When Na3RhO4 (space group P2/c, monoclinic) is calculated with HSE06 hybrid DFT, the calculated band gap is 0.90 eV.
We ran HSE06 hybrid DFT on Tl2RhW3O12 (space group C2/m, monoclinic) and found that its calculated band gap is 1.20 eV.
When AgAu2F8 (space group P-1, triclinic) is calculated with HSE06 hybrid DFT, the calculated band gap is 2.25 eV.
When Ba3Sn2O7 (space group I4/mmm, tetragonal) is calculated with HSE06 hybrid DFT, the calculated band gap is 3.54 eV.
We ran r2SCAN+rVV10 on C20H28CuNa2O26 (space group C2/m) and found that its calculated band gap is 1.33 eV.
When BaAg2SiTeSe3 (space group P1, triclinic) is calculated with r2SCAN+rVV10, the calculated band gap is 0.69 eV.
We ran HSE06 hybrid DFT on Lu4Hf3O12 (space group P-1) and found that its calculated band gap is 6.14 eV.
We ran HSE06 hybrid DFT on FeRuO4 (space group P21/c) and found that its calculated band gap is 1.34 eV.
We ran r2SCAN meta-GGA on Li4RaB2N4 (space group C2/c, monoclinic) and found that its calculated band gap is 3.20 eV.
We ran HSE06 hybrid DFT on PmCuPBr (space group R-3m, rhombohedral) (remark: 4f levels left out) and found that its calculated band gap is 1.26 eV.
We ran HSE06 hybrid DFT on In2CrTeO8 (space group Cmmm, orthorhombic) and found that its calculated band gap is 2.46 eV.
When CuFeIBr3 (space group P1, triclinic) is calculated with HSE06 hybrid DFT, the calculated band gap is 1.98 eV.
When LiFe2F6 (space group P42nm) is calculated with HSE06 hybrid DFT, the calculated band gap is 1.55 eV.
We ran r2SCAN+rVV10 on Na2LiScBr6 (space group R3, rhombohedral) and found that its calculated band gap is 3.59 eV.
We ran HSE06 hybrid DFT on RhPdP (space group F-43m, cubic) and found that its calculated band gap is 0.00 eV.
We ran r2SCAN meta-GGA on Y3BeCrS7 (space group P63, hexagonal) and found that its calculated band gap is 1.47 eV.